[r2SCAN meta-GGA] CaY2Ag6 in P6/mmm: reflectance (λ = 450 nm) = 60 %, reflectance (λ = 550 nm) = 69 %, reflectance (λ = 633 nm) = 73 %, reflectance (λ = 650 nm) = 73 %
[r2SCAN+rVV10] rhombohedral nickel selenide (NiSe) in R-3m, no. 166: reflectance (λ = 450 nm) = 49 %, reflectance (λ = 550 nm) = 65 %, reflectance (λ = 633 nm) = 65 %, reflectance (λ = 650 nm) = 64 %
[r2SCAN meta-GGA] tetragonal ordered RhIn₀.₅Ga₀.₅ in P4/mmm, no. 123: reflectance (λ = 450 nm) = 46 %, reflectance (λ = 550 nm) = 46 %, reflectance (λ = 633 nm) = 48 %, reflectance (λ = 650 nm) = 49 %
[r2SCAN meta-GGA] cubic Ta₃NiAl₂N in Fd-3m, no. 227: reflectance (λ = 450 nm) = 46 %, reflectance (λ = 550 nm) = 51 %, reflectance (λ = 633 nm) = 53 %, reflectance (λ = 650 nm) = 53 %
[r2SCAN meta-GGA] orthorhombic ordered W₁.₅Mo₁.₅B₂ in Amm2, no. 38: reflectance (λ = 450 nm) = 50 %, reflectance (λ = 550 nm) = 61 %, reflectance (λ = 633 nm) = 66 %, reflectance (λ = 650 nm) = 67 %
[r2SCAN meta-GGA] hexagonal SmNiIn in P-62m, no. 189: reflectance (λ = 450 nm) = 53 %, reflectance (λ = 550 nm) = 58 %, reflectance (λ = 633 nm) = 54 %, reflectance (λ = 650 nm) = 53 %
[r2SCAN meta-GGA] Au3InSn in P21/m: reflectance (λ = 450 nm) = 68 %, reflectance (λ = 550 nm) = 73 %, reflectance (λ = 633 nm) = 74 %, reflectance (λ = 650 nm) = 74 %
[r2SCAN meta-GGA] hexagonal CaGa₄Al in P6/mmm, no. 191: reflectance (λ = 450 nm) = 79 %, reflectance (λ = 550 nm) = 74 %, reflectance (λ = 633 nm) = 74 %, reflectance (λ = 650 nm) = 73 %
[r2SCAN meta-GGA] Zr2GeN in P63/mmc: reflectance (λ = 450 nm) = 54 %, reflectance (λ = 550 nm) = 53 %, reflectance (λ = 633 nm) = 51 %, reflectance (λ = 650 nm) = 52 %
[r2SCAN meta-GGA] trigonal Nb₃V₈Sn in P3m1, no. 156: reflectance (λ = 450 nm) = 58 %, reflectance (λ = 550 nm) = 59 %, reflectance (λ = 633 nm) = 61 %, reflectance (λ = 650 nm) = 61 %
[r2SCAN meta-GGA] monoclinic Y₆C₂Te₃S in C2/m, no. 12: reflectance (λ = 450 nm) = 29 %, reflectance (λ = 550 nm) = 36 %, reflectance (λ = 633 nm) = 35 %, reflectance (λ = 650 nm) = 33 %
[r2SCAN meta-GGA] cubic CaNi₄In in F-43m, no. 216: reflectance (λ = 450 nm) = 43 %, reflectance (λ = 550 nm) = 61 %, reflectance (λ = 633 nm) = 70 %, reflectance (λ = 650 nm) = 71 %
[r2SCAN meta-GGA] orthorhombic Sr₂Au₃Al₅ in Ibam, no. 72: reflectance (λ = 450 nm) = 48 %, reflectance (λ = 550 nm) = 62 %, reflectance (λ = 633 nm) = 62 %, reflectance (λ = 650 nm) = 63 %
[r2SCAN meta-GGA] ThNi in Pnma: reflectance (λ = 450 nm) = 58 %, reflectance (λ = 550 nm) = 59 %, reflectance (λ = 633 nm) = 62 %, reflectance (λ = 650 nm) = 62 %
[r2SCAN meta-GGA] tetragonal SrAu₂In₆ in P4/mmm, no. 123: reflectance (λ = 450 nm) = 80 %, reflectance (λ = 550 nm) = 82 %, reflectance (λ = 633 nm) = 82 %, reflectance (λ = 650 nm) = 82 %
[r2SCAN meta-GGA] tetragonal CaLaIn₆ in P4/mmm, no. 123: reflectance (λ = 450 nm) = 73 %, reflectance (λ = 550 nm) = 78 %, reflectance (λ = 633 nm) = 78 %, reflectance (λ = 650 nm) = 78 %
[r2SCAN meta-GGA] orthorhombic LaAg₃Al₂ in Cmcm, no. 63: reflectance (λ = 450 nm) = 50 %, reflectance (λ = 550 nm) = 53 %, reflectance (λ = 633 nm) = 56 %, reflectance (λ = 650 nm) = 56 %
[r2SCAN meta-GGA] tetragonal HfRu₂Zn in P4/mmm, no. 123: reflectance (λ = 450 nm) = 45 %, reflectance (λ = 550 nm) = 35 %, reflectance (λ = 633 nm) = 39 %, reflectance (λ = 650 nm) = 41 %
[r2SCAN meta-GGA] CaLa2Ni4Al2 in C2/m: reflectance (λ = 450 nm) = 54 %, reflectance (λ = 550 nm) = 54 %, reflectance (λ = 633 nm) = 55 %, reflectance (λ = 650 nm) = 56 %
[r2SCAN meta-GGA] tetragonal SrPt₂AlGe in P4/nmm, no. 129: reflectance (λ = 450 nm) = 42 %, reflectance (λ = 550 nm) = 56 %, reflectance (λ = 633 nm) = 67 %, reflectance (λ = 650 nm) = 68 %
[r2SCAN meta-GGA] hexagonal YIrP in P6₃/mmc, no. 194: reflectance (λ = 450 nm) = 40 %, reflectance (λ = 550 nm) = 51 %, reflectance (λ = 633 nm) = 50 %, reflectance (λ = 650 nm) = 50 %
[r2SCAN meta-GGA] rhombohedral CaHf₄N₅ in R-3m, no. 166: reflectance (λ = 450 nm) = 23 %, reflectance (λ = 550 nm) = 87 %, reflectance (λ = 633 nm) = 91 %, reflectance (λ = 650 nm) = 91 %
[r2SCAN meta-GGA] hexagonal SrCo₂Al₉ in P6/mmm, no. 191: reflectance (λ = 450 nm) = 56 %, reflectance (λ = 550 nm) = 60 %, reflectance (λ = 633 nm) = 59 %, reflectance (λ = 650 nm) = 59 %
[r2SCAN meta-GGA] Y2Pd3Ga5 in Ibam: reflectance (λ = 450 nm) = 43 %, reflectance (λ = 550 nm) = 47 %, reflectance (λ = 633 nm) = 56 %, reflectance (λ = 650 nm) = 56 %